rhombohedral WSeS (tungsten sulfide selenide) in #160, carriers: electrons, per-atom: 0.05
functional: DFT-r2SCAN
r2SCAN-calculated critical temperature for superconductivity at an electron doping level of 0.05 per atom: 11.6 K
anisotropic T<sub>c</sub> at a doping of 0.05 electrons per atom (r2SCAN): 11.5 K
EPC constant λ at an n-type doping level of 0.05 electrons/atom (r2SCAN): 1.17
logarithmic average phonon frequency ω<sub>log</sub> at a doping of 0.05 electrons per atom in r2SCAN: 11.2 meV

monoclinic CdAlCl<sub>4</sub> in #12
functional: r²SCAN+rVV10
average volume per atom: 28.7 Å³ per atom

tetragonal Th<sub>2</sub>Ag in #140
functional: DFT-r2SCAN
e-ph-limited resistivity at 300 K, minimised over current direction: 38.98 μΩ·cm
electrical resistivity anisotropy ratio (max/min): 1.89
phonon-limited resistivity at 77 K from the Ziman formula (r2SCAN): 12.95 μΩ·cm
temperature coefficient of resistivity (TCR) due to electron-phonon scattering at 300 K, calculated with r2SCAN: 0.34 % per K
Drude relaxation time at 300 K (r2SCAN): 5.1 fs
Drude plasma frequency calculated with r2SCAN: 4.11 eV

CaNiIn2 in Cmcm
functional: DFT-r2SCAN
average volume per atom: 21.3 Å³ per atom

cubic La<sub>4</sub>N<sub>3</sub> in #221
functional: DFT-PBEsol
ω<sub>log</sub>: 18.3 meV
λ<sub>L</sub> (clean limit): 63 nm
clean-limit coherence length: 170 nm
relative spread of the superconducting gap Δ<sub>k</sub> across the Fermi surface: 98 %
λ<sub>ep</sub>⟨(ħω)²⟩: 313 meV²

trigonal WReFe in #156
functional: DFT-r2SCAN
average volume per atom: 14.4 Å³ per atom

monoclinic TiOF<sub>2</sub> (titanium oxydifluoride) in #9
functional: DFT-HSE06
calculated direct band gap: 4.81 eV

Nb2O4(TeO3) in C2
functional: r²SCAN+D4
average volume per atom: 13.3 Å³ per atom

RbSnBi in P63mc
functional: r²SCAN+rVV10
density ρ: 5.70 g/cc
energy relative to competing phases: -24 meV atom⁻¹
cohesive energy: 2.63 eV/atom

Cu2Al2Se3S in C2
functional: DFT-HSE06
calculated E<sub>gap</sub>: 2.47 eV

tetragonal Cs<sub>2</sub>Cd<sub>3</sub>PbBi<sub>4</sub> in #115
functional: DFT-r2SCAN
plasmonic quality factor −ε<sub>1</sub>/ε<sub>2</sub> at 633 nm: 0.00
optical reflectance for 633 nm light: 40 %
light transmittance τ<sub>v</sub> of a layer of thickness 10 nm under daylight illumination: 22 %
reflectance contrast between polarisations at 633 nm: 11 points

LiSr2NF2 in Immm
functional: DFT-r2SCAN
average volume per atom: 17.5 Å³ per atom